Simulation summary

| Compound | Symmetry | System | expt. | Method | Remark | Result |
|---|---|---|---|---|---|---|
| Ba2GaVO6 | Fm-3m | on the lattice of Ba2GaTaO6 | - | DSH | - | theoretical smallest direct gap 3.476 eV |
| WCu2Ni | P4/mmm | - | - | r²SCAN+rVV10 | - | volume 12.4 Å³/atom |
| La2CuAgGe2 | P-6m2 | - | - | vdW-DF-cx | - | theoretical band gap 0.00 eV |
| Ti6Mn3TlIn2 | Cmmm | - | - | PBEsol | doubtful: it relaxed to a cell whose proportions differ from the given one's by over 8% | formation energy -0.24 eV/atom |
| RuRhPbO6 | P312 | at 8 GPa | - | PBEsol | doubtful | volume 11.8 Å³/atom |
| Ta4NbW | C2/m | - | - | LDA | - | theoretical band gap 0.00 eV |
| TiTa2V3N6 | P3m1 | on the lattice of TiTa2Nb3N6 | - | r2SCAN | - | net magnetic moment 0.08 μB/atom |
| MnNiPdO6 | P312 | - | - | MGGAC | - | mean electron effective mass 0.99 m_e |
| WHfS4 | P-6m2 | - | - | LDA | doubtful: it includes the strain energy of another functional's geometry | formation energy -1.18 eV/atom |
| Zr2V2SnGe | Imma | - | - | HSE06 | - | theoretical band gap 0.00 eV |
| Zr2N | R-3m | - | - | HSE06 | without LO-TO splitting | highest zone-center phonon frequency 545 cm-1 |
| Al3Ni2 | Immm | -2% biaxial strain in the (100) plane | - | HSE06 | doubtful: it relaxed to a cell whose proportions differ from the given one's by over 8% | volume 13.1 Å³/atom |
| LaZn2Al2 | I4/mmm | - | - | r2SCAN | - | density of states within about 0.2 eV of the Fermi level 0.286 states/eV per atom |
| ZnMoN2 | P63mc | +3% biaxial strain in the (10-10) plane, other dimensions held | - | HSE06 | doubtful | theoretical band gap 0.29 eV |
| BeCdSe2 | I-42d | - | - | r2SCAN | - | volume 22.2 Å³/atom |
| MgNiP | P63/mmc | - | - | HSE06 | - | theoretical band gap 0.00 eV |
| Na5Li3S4 | Pm | - | - | HSE06 | - | formation energy -1.23 eV/atom |
| CaReBr5Cl | P1 | - | - | r²SCAN+rVV10 | not the ground state; without LO-TO splitting | highest zone-center phonon frequency 292 cm-1 |
| W2MoPt | P4/mmm | - | - | r2SCAN | - | density of states within about 0.2 eV of the Fermi level 0.729 states/eV per atom; Drude plasma energy (mean over directions) 7.362 eV; Drude plasma energy (in the basal plane) 7.466 eV; Drude plasma energy (along c) 7.150 eV; resistivity times mean free path, ρλ (mean over directions) 6.230 10⁻¹⁶ Ω m²; resistivity times mean free path, ρλ (in the basal plane) 6.038 10⁻¹⁶ Ω m² |
| Na3TaSe4 | I-42m | - | - | r²SCAN+D3(BJ)-ATM | - | formation energy -1.12 eV/atom |
| InGa3P2Sb2 | R3m | +3% shear strain between [11-20] and [1-100] | - | HISS | - | energy relative to the unstrained cell 4.054 meV/atom; shear stress 1.457 GPa |
| LaCoSb2 | P4/nmm | - | - | HSE06 | doubtful | volume 25.2 Å³/atom |
| Pb2GeSiS8 | C2/m | - | - | HSE12s | - | theoretical smallest direct gap 0.472 eV |
| Ti2Sn | P63/mmc | at 4 GPa | Ti2Sn (hP6, P63/mmc) at ambient pressure: a = 4.65 Å | r2SCAN | - | lattice constant a 4.683 Å; lattice constant c 5.561 Å; density 6.743 g/cm³; mean distance to the nearest neighbour 2.729 Å; shortest distance from Sn to its first shell of neighbours 2.704 Å; longest distance from Sn to its first shell of neighbours 3.040 Å |
| NiCu3Ag2 | P-3m1 | - | - | PBEsol | - | elastic constant C33 253.2 GPa; elastic constant C44 45.96 GPa; Poisson's ratio (Hill average) 0.347; longitudinal speed of sound in a polycrystal 4.766 km/s; transverse speed of sound in a polycrystal 2.308 km/s; elastic Debye temperature 327.7 K |
| MnFe3 | Pm-3m | - | - | WC | - | density of states within about 0.2 eV of the Fermi level 1.458 states/eV per atom; mean Fermi velocity 2.252 10⁵ m/s; spin polarisation near the Fermi level -23.65 %; largest spin moment on one atom 2.970 μB |
| Y2SnMoO8 | I-4 | - | - | CHGNet 0.3.0+D3(BJ) (machine-learned potential) | - | lowest optical phonon at the zone centre (negative if imaginary) -73.80 cm⁻¹ |
| ZrS3 | P21/m | +2.25% uniaxial strain along [100] | - | GFN1-xTB (tight binding) | doubtful: it relaxed to a cell whose proportions differ from the given one's by over 8% | energy relative to the unstrained cell 2.577 meV/atom; uniaxial stress, positive in tension 1.812 GPa |
| ScAl2N3 | Immm | - | - | LAK | - | volume 9.5 Å³/atom |
| Y3ZnAl2 | P4/mmm | - | - | HSE06 | - | volume 23.2 Å³/atom |
| RbScGeCl6 | P312 | - | - | GAM | - | bulk modulus 17 GPa |
| In3AlP2As2 | Cm | - | - | GLLB-SC | - | theoretical band gap 1.28 eV |